{"compound": "CaMg2Pd2", "space_group": "I4/mmm", "method": "r²SCAN", "density of states at the Fermi level [per eV per atom]": 0.34}
{"compound": "Ti4NbN2", "space_group": "R-3m", "method": "r²SCAN", "density of states at the Fermi level [per eV per atom]": 0.55}